Computed values

[r2SCAN+rVV10] MoRh₇Se₃₆Cl₂₄ [P1]: density = 4.23 g/cm³, energy above competing phases = 14 meV/atom, cohesive energy = 3.06 eV/atom
[HSE06] zinc tungstate [P2/c]: calculated band gap = 4.4 eV
[the study of a defect in HSE06 (with r2SCAN's lattice and size correction)] Bi2O2(SO4) [C2/c], interstitial Fe: defect's donor level by HSE06, below the conduction-band bottom = 1.12 eV, defect's acceptor level by HSE06, above the valence-band top = 3.42 eV, defect's deepest level by HSE06, from the nearer band edge = 1.12 eV
[r2SCAN+U] monoclinic yttrium nickelate: calculated least direct gap = 0.53 eV
[r2SCAN] alpha-niobium dioxide: density = 5.88 g/cm³, energy above competing phases = -20 meV/atom, cohesive energy = 6.83 eV/atom; vs experiment: density = 5.9 g/cm³ (tetragonal, theoretical density), cohesive energy = 6.9272 eV per atom (tetragonal, 0 K)
[r2SCAN] In₂Zr₆N [Fm3̄m]: volume = 20 Å³/atom
[r2SCAN+rVV10] Sc₅Se₅S₂ [C2/m]: density = 4.49 g/cm³, energy above competing phases = 64 meV/atom, cohesive energy = 5.39 eV/atom, states at Fermi level = 0.20 per eV per atom
[r2SCAN] Nb₁₈Ta₉B₃₆S [Imm2], non-spin-polarized: volume = 11 Å³/atom
[r2SCAN+rVV10] gallium dichloride [Pnna], non-spin-polarized: density = 2.96 g/cm³, cohesive energy = 3.11 eV/atom; vs experiment: GaCl2 (Pnna): density = 2.74 g/cm³
[a hydrogen-like model (on r2SCAN+rVV10's band mass)] Al₃GaSb₄ [P4̄3m], silicon at the antimony position (remark: a hydrogen-like estimate): defect's deepest level, from the nearer band edge = 0.04 eV, Si's acceptor level above the valence-band top = 0.04 eV
[r2SCAN+rVV10] Ni₆MgLa₁₂ [Im3̄]: elongation of the equilibrium shape = 1, flatness of the equilibrium shape = 1, mean surface energy of the equilibrium shape = 1.03 J/m², formation energy of a 5 nm particle = 0.010 eV per atom, sphericity of the equilibrium shape = 0.98, share of the equilibrium shape on {100} = 11.7 %
[r2SCAN] Hf3ZrO [C2/m]: energy of formation = -1.2 eV/atom
[r2SCAN] Ba4Y2Cu6NiO15 [Cmmm]: net moment = 0.0 μB/atom
[r2SCAN+rVV10] TlTaWO6 [Ima2]: calculated least direct gap = 3.76 eV
[HSE06] Y₂CaGe₄O₁₂ [P4/nbm]: calculated least direct gap = 5.32 eV, calculated band gap with spin-orbit coupling = 5.29 eV, density = 4.53 g/cm³, energy above competing phases = 26 meV/atom
[r2SCAN] IrTiGe [Ima2] (remark: the magnetic order is undecided): net moment = 0.2 μB/atom
[r2SCAN+rVV10] Nb5Si3 [I4/mcm]: shear modulus = 137 GPa, Young's modulus = 338 GPa; vs experiment: Young's modulus = 330 GPa
[r2SCAN+rVV10] Ga₂Zn₃La₃ [Cmcm]: calculated band gap = 0.0 eV
[the study of a defect in DD-RSH-CAM (with r2SCAN's lattice and size correction)] cesium iodate [R3m], sulfur interstitial: defect's donor level by DD-RSH-CAM, below the conduction-band bottom = 0.84 eV, defect's deepest level by DD-RSH-CAM, from the nearer band edge = 1.18 eV
[r2SCAN] Y2GaSi [Amm2]: net moment = 0.0 μB/atom
[r2SCAN] Al₂Ti [P6₃/mmc]: net moment = 0.0 μB/atom
[evGW0] thallium arsenic selenide [R3m]: calculated band gap = 1.4 eV; vs experiment: band gap = 1.3 eV
[r2SCAN+rVV10] SnSrO₂ (0 0 1) [Pmmn]: ionization energy = 5.3 eV
[r2SCAN] Ce₃B₂N₄ (1 0 1) [Immm]: work function = 2.5 eV